Pd2ZnAl (space group P4/mmm, no. 123) was studied in DFT (LDA), where its formation energy per atom equals -0.76 eV/atom. ZrPtPdAu (space group Pmmm) was studied in hybrid DFT (HSE06) (remark: doubtful: it relaxed to a cell whose proportions differ from the given one's by over 8%), where its formation energy per atom equals -0.71 eV/atom. Within DFT (r2SCAN), YTi2Rh3 (space group P4/mmm) is found to have a formation energy per atom of -0.84 eV/atom. Sn2Ge7Si3 (space group P3m1) was studied in LDA+SOC (remark: doubtful: it includes the strain energy of another functional's geometry), where its formation energy per atom equals 0.09 eV/atom. Within DFT (PBEsol), Si6C3Sn2Ge (space group Fmm2) is found to have a formation energy per atom of 0.38 eV/atom. Fe4Pt5 (space group I4/mmm) was studied in DFT (PBEsol), where its formation energy per atom equals -0.13 eV/atom. LaRh2Li4 (space group I4/mmm, no. 139) was studied in hybrid DFT (HSE06), where its formation energy per atom equals -0.12 eV/atom. zinc-blende AlP (space group F-43m) was studied in hybrid DFT (HSE06) (remark: doubtful: it includes the strain energy of another functional's geometry), where its formation energy per atom equals -0.73 eV/atom. Experiment gives it a formation enthalpy of -39.3 kcal/mol, or -0.852 eV/atom (298 K).